When the aqueous cleavage of the Si-O bond of Si(OH)3-OAs(OH)2 (a cluster model of arsenic-doped oxide) by HF with HCl (associative reaction path, 1 M etchant as a preformed complex, 3 added explicit waters) is calculated with ωB97M-V/C-PCM//B3LYP-D4 (remark: this method missed its lab check), the free energy of the pre-reaction complex with respect to the isolated reactants at 25 °C is 15.8 kJ mol⁻¹, the free energy of TS1 (Si–F formation with H transfer) relative to the isolated reactants at 25 °C is 40.2 kJ mol⁻¹, the ΔG for forming the first intermediate, an adduct, from the separate reactants at 25 °C is 13.8 kJ mol⁻¹, the G_rel of intermediate 2 (adduct, 25 °C, reference: reactants at infinite separation) is 28.8 kJ mol⁻¹, the relative Gibbs energy of intermediate 3 (adduct, 25 °C, separated reactants = 0) is 10.2 kJ mol⁻¹ and the free energy of the Si–O bond-breaking transition state TS4 relative to the isolated reactants at 25 °C is 19.1 kJ mol⁻¹. When Ir migration by the vacancy mechanism in CoSi2 (Fm-3m) (on Co's site, paired with a vacancy of Co) is calculated with DFT-r2SCAN (remark: not checked against measurements; an upper bound; activation energies built on it missed their lab check), the migration barrier in all three dimensions is 2.43 eV and the maximum saddle-point energy of the dopant-moving jumps, with the lowest dopant–vacancy pair as zero is 1.85 eV. We ran DFT (LDA) on Pca2₁ HfO2 with Y on 6.25% and V on 6.25% of the cation sites (σ = 0, single SQS configuration, Hf28Y2V2O64) (remark: not checked against measurements) and found that its unit-cell parameter a is 5.203 Å, its b-axis lattice parameter is 4.974 Å and its lattice parameter c is 5.009 Å. When the gas-phase dissociative electron attachment e⁻ + SbMe2(NiPr2) → SbMe2⁻ + NiPr2 is calculated with PBE0-D3(BJ)//ωB97X-D3(BJ) (remark: not checked against measurements), the thermochemical threshold at 0 K is 1.30 eV. When an O atom (bonded to 1 Ga and 2 Zn; 3.37 Å from the defect) at interstitial H (charge +1; as a hydroxyl; nearest metals Ga at 2.3 Å, Ga at 2.4 Å, Ga at 2.6 Å, Zn at 2.6 Å and Zn at 3.0 Å) in amorphous gallium-zinc oxide (2:1 Ga:Zn) is calculated with DFT-r2SCAN (remark: not checked against measurements; a learned potential made the glass; without the cell's charged background, about 0.2 eV higher per unit of positive charge; with the core hole its sign may differ), the initial-state O 1s core-level shift (CLS) from the mean O binding energy in the defect-free film is 0.17 eV and the initial-state O 1s core-level binding energy shift relative to the same atom in the defect-free structure is 0.24 eV. When the band of the W-F stretch of F bonded to W (one mode per cell) at the reacting site after the step O-WF5* + H2O → O-WF4(OH)* + HF (earlier: WF6 binds at O-H and loses F as HF) on amorphous InGaZnO4 with a surface OH density of 6.9 nm⁻² (in-plane cell area of 1.2 nm²) is calculated with rev-vdW-DF2 (remark: not checked against measurements; one small patch, and a learned potential made the glass; the product may have lower forms), the out-of-plane IR intensity per cell is 34 km/mol. When the reactant complex of the gas-phase protolysis Co(acac)2 + H2O2 → Co(acac)(OOH) + Hacac (quartet; Hacac: acetylacetone (enol), acac: acetylacetonate) is calculated with PW6B95-D3(BJ)//ωB97X-D3(BJ) (remark: not checked against measurements), the enthalpy minus the summed enthalpies of the isolated reactants, all at 298 K is -35.0 kJ mol⁻¹. When gaseous GaMe2(dmae) (name: (2-dimethylaminoethoxo)dimethylgallium) is calculated with G0W0@ωB97X-D3(BJ)//ωB97X-D3(BJ), the E_B of occupied level 1 (numbered from the HOMO, degenerate levels grouped) is 8.7 eV. We ran HSE06 ΔSCF on r2SCAN geometries on an In atom (with a share of the trapped electrons; neighbours O at 2.09, 2.12, 2.27 and 2.38 Å; nearest metal In at 3.05 Å; 1.94 Å from the defect) at an O vacancy holding one H (charge -1; as H on metal; the missing O was bonded to 4 In; nearest metals In at 1.9 Å, In at 2.2 Å, In at 2.4 Å, In at 2.4 Å and In at 3.4 Å) in a-In2O3 (remark: not checked against measurements; a learned potential made the glass; it may ionize in a larger cell; metals trap two of the electrons, and in HSE06 such forms are almost never as stable as charge +1; includes a lasting rearrangement of the glass; without the cell's charged background, about 0.2 eV higher per unit of positive charge) and found that its In 3d core-level binding energy shift relative to the In average in the defect-free film is -0.84 eV. We ran HSE06 on r2SCAN geometries on an O atom (bonded to 4 Zn; 3.61 Å from the defect) at interstitial H (charge -1; as a hydroxyl; nearest metals Zn at 2.3 Å, Zn at 2.5 Å, Zn at 2.5 Å, Zn at 2.6 Å and Ga at 2.9 Å) in amorphous oxide with a metal composition of In:Ga:Zn = 1:1:4 (remark: such values missed their lab check; a learned potential made the glass; it may ionize in a larger cell; metals trap two of the electrons, and in HSE06 such forms are almost never as stable as charge +1; includes a lasting rearrangement of the glass) and found that its ¹⁷O quadrupole coupling C_Q (eQV_zz/h) is -1.69 MHz. When Si_As–Vac_B in cubic AsB (charge-state-specific ground-state geometry) is calculated with DFT-r2SCAN (remark: not checked against measurements), the lowest eigenvalue of the elastic dipole tensor in charge state -2, with the Fermi level at the VBM (positive for lattice expansion) is -16.2 eV, the elastic dipole P_mid (intermediate eigenvalue, positive for outward expansion of the crystal), charge -2, E_F = VBM is 2.4 eV and the largest principal elastic dipole component, q = -2, Fermi level referenced to and set at the VBM (positive sign for lattice dilation) is 2.4 eV. We ran TASK on r2SCAN geometries on In2O3 in the Ia-3 structure with 1.56% substitution of In by Ge (4.8×10²⁰ cm⁻³) (periodically repeated neutral dopants, site with 6 O neighbors and point symmetry -3, r2SCAN lattice constants of the pristine host, no SOC) (remark: the same calculation in HSE06 missed its lab check; another form is close in energy, and other methods may prefer it) and found that its computed change in the gap between the host-like VBM and CBM on doping is -0.074 eV. We ran PW6B95-D3(BJ) on a saddle from the learned potential OrbMol-v2 on the gas-phase silylation MoI4 + Si2H6 → Mo(SiH3)I3 + SiH3I (remark: not checked against measurements; DFT didn't confirm this saddle) and found that its E(TS) − E(separated reactants), triplet path is 61.6 kJ mol⁻¹. When the Fe_i defect in alpha-Al2O3 (q = +3, 1 unpaired spin, defect density 1e20 cm⁻³, without phonon-carrier scattering) is calculated with HSE06 (partly with r2SCAN force constants) + T-matrix and Boltzmann transport (remark: the same calculation in r2SCAN missed its lab check on dopants that give free carriers; the defect's scattering is probably a little low; leaves out scattering by the defect's spin or reorientation), the average rate of phonon scattering by defects at 2 THz from bond-stiffness changes alone is 2.7 ns⁻¹, the average rate of phonon scattering by defects at 3 THz from bond-stiffness changes alone is 14 ns⁻¹, the average rate of phonon scattering by defects at 4 THz from bond-stiffness changes alone is 45 ns⁻¹, the average rate of phonon scattering by defects at 6 THz from bond-stiffness changes alone is 230 ns⁻¹, the average rate of phonon scattering by defects at 8 THz from bond-stiffness changes alone is 230 ns⁻¹ and the average rate of phonon scattering by defects at 12 THz from bond-stiffness changes alone is 240 ns⁻¹. When the reaction 5 MoH2Cp2(g) + 6 SiH3Cl(g) → Mo5Si3(s) + 10 CpH(g) + 3 SiCl2(g) + 9 H2(g) is calculated with RPBE//rev-vdW-DF2 (remark: this method missed its lab check, putting depositions too far uphill), the reaction energy (electronic) is 0.17 eV, the reaction free energy ΔG(T = 200 °C, p_i = 1 bar for each gas) is -7.46 eV, the reaction free energy ΔG(T = 300 °C, p_i = 1 bar for each gas) is -9.03 eV and the reaction free energy ΔG(T = 400 °C, p_i = 1 bar for each gas) is -10.58 eV. When an O atom (bonded to 3 Al of the surface) of reacted W(CO)6 (split into C6O5W (on Al) and O (on Al)) on bare Al(111) (coverage 0.91 per nm²) is calculated with PBEsol ΔSCF on r2SCAN+rVV10 geometries (remark: its lab check passed, but had no case like this; other products may be lower), the E_B(O 1s) (E_F = 0, calibrated to one experimental line) is 531.11 eV. When an ordered monolayer of the phosphonic acid C12H27O3P (R-PO(OH)2 → RPO3H* + H*, R = dodecyl, H* on a surface anion) on unfunctionalized RuO2(110) is calculated with optB88-vdW on rev-vdW-DF2 geometries (remark: not checked against measurements; r2SCAN+rVV10's magnetism here may be an artefact; a small difference, which magnifies errors; at one density or more, a proton has passed between the heads, so the equation gives their average form; at one density or more, without spin, though the layer may be magnetic), the ΔE_rxn per additional molecule for a coverage change from 2.55 to 3.40 nm⁻² (exothermic if negative) is -3.2 eV. When a freestanding ZrO2 membrane with (100) faces and 5 cation layers, derived from the tetragonal P42/nmc polymorph (Miller indices referred to a 3.6 × 3.6 × 5.2 Å cell, clean surface) is calculated with r2SCAN+rVV10 (remark: not checked against measurements; it may have no barrier to the lower form; only metastable), the surface energy (mean of both faces) is 1.85 J m⁻², the relative energy ΔE referenced to monoclinic P21/c bulk is 924.5 meV per cation, the energy relative to the most stable structure found for this film is 54 meV per cation and the abs(E_vac(top face) − E_vac(bottom face)) is 0.00 eV. We ran collision-limit rate theory on r2SCAN-D4//ωB97X-D3(BJ) on the gas-phase protolysis CoCl2 + CH3OH → Co(CH3O)Cl + HCl (remark: the same calculation in ωB97M-V missed its lab check on rates; no saddle was found, and the real rate may be far lower) and found that its upper-bound log₁₀[k_∞(100 °C)/(cm³ molec⁻¹ s⁻¹)] is -15.3, its upper-bound log₁₀[k_∞(200 °C)/(cm³ molec⁻¹ s⁻¹)] is -13.8, its upper-bound log₁₀[k_∞(300 °C)/(cm³ molec⁻¹ s⁻¹)] is -12.9 and its upper-bound log₁₀[k_∞(400 °C)/(cm³ molec⁻¹ s⁻¹)] is -12.2. When a Zn atom (bonded to 4 O; 3.89 Å from the defect) at an O vacancy with one H 2.2 Å away (charge -1; as H on metal; the missing O was bonded to 2 Ga and 2 Zn; the metals nearest to the vacant site are Ga at 1.4 Å, Ga at 1.6 Å, Zn at 2.1 Å, Zn at 2.6 Å and Zn at 2.7 Å) in amorphous gallium-zinc oxide (1:1 Ga:Zn) is calculated with DFT-r2SCAN (remark: not checked against measurements; a learned potential made the glass; metals trap two of the electrons; without the cell's charged background, about 0.2 eV higher per unit of positive charge; with the core hole its sign may differ), the initial-state Zn 1s core-level shift (CLS) from the mean Zn binding energy in the defect-free film is 0.46 eV and the initial-state Zn 1s core-level binding energy shift relative to the same atom in the defect-free structure is -0.08 eV. When B_Al–Mg_Al in wurtzite AlN (charge 0, spin 1/2, about Cs symmetry, nucleus: B with 3 N at 1.47 to 1.54 Å, part of the defect, 2.77 Å from the atom with the most spin) is calculated with DD-PBE0 on HSE06 geometries, the isotropic ¹¹B hyperfine coupling constant is -0.25 MHz, the ¹¹B anisotropic hyperfine constant b (A∥ = a + 2b) is 0.66 MHz, the ¹¹B quadrupolar coupling constant C_Q is 3.59 MHz and the site spin magnetisation (Voronoi-cell integration) is 0.000 electrons. When the reaction MoH2(EtCp)2* → MoH2(cyclo[C(CH2CH2)CHCHCHCH])(EtCp)* + H* on Mo(110) precovered with 1.7 (EtCp) per nm² (in-plane cell area 1.75 nm²) is calculated with rev-vdW-DF2, the C–H distance in the transition state, breaking bond is 1.54 Å, the ν_imag of the transition state (magnitude, slab frozen) is 1061 cm⁻¹, the net QTAIM charge on the adsorbate in the transition state is -2.04 e and the ZPE correction to E_a,fwd is -0.14 eV. We ran ωB97M-V/SMD//B3LYP-D4 on the aqueous etching reaction in which HF acts with H3PO4 to split the Si–N bond of Si(OH)F2-NHSiH3 (a model cluster for Si3N4) (associative reaction path, 1 M etchant as a preformed complex, 3 added explicit waters) (remark: this method missed its lab check) and found that its E_el(reactant complex) − E_el(separated reactants) is -34.0 kJ mol⁻¹, its electronic energy of the first saddle point (Si–F bond formation) measured from the separated reactants is -20.8 kJ mol⁻¹, its electronic energy of intermediate 1 (adduct) referenced to the infinitely separated reactants is -55.6 kJ mol⁻¹, its electronic energy of the hydrogen-transfer transition state (TS2) referenced to the infinitely separated reactants is -53.5 kJ mol⁻¹, its electronic energy of the adduct intermediate IM2 with respect to the separated reactants is -95.0 kJ mol⁻¹ and its relative electronic energy of the product complex (separated reactants set to zero) is -122.3 kJ mol⁻¹. When the first transition state in the aqueous cleavage of the Si-O bond of Si(CH3)2-O in the ring Si(CH3)2O(SiH2O) (a cluster model of a low-k organosilicate) by H3PO4 (3 further explicit waters, etchant at 1 mol/L, associative path; at this point: Si-O forms) is calculated with ωB97M-V/SMD//B3LYP-D4, the WBI(Si–O_leaving) is 0.62, the IAO charge on the central Si atom is 1.66 e, the charge of the departing O atom in the intrinsic atomic orbital basis is -0.98 e and the WBI of the forming Si–O bond is 0.17.